## O vacancy with 2 N in place of 2 O beside it near the interface of orthorhombic HfO2(100) on amorphous SiO2, depth into orthorhombic HfO2 from interface 1: 0.7 Å
HSE results
remark: one site in one model; the defect moves or rebonds away from this site; this method missed its lab check
isotropic Hf-177 hyperfine coupling of the atom with the most spin (charge state -1): 187.3 MHz

## O vacancy near the interface between amorphous HfO2 and monolayer WS2, HfO2 on top, distance to interface 2 = 5.1 Å, in a-HfO2, Hf coordination number 3
HSE06+D3(BJ) results
remark: one site in one model; this method missed its lab check
isotropic Hf-177 hyperfine coupling of the atom with the most spin (charge state +1): 182.8 MHz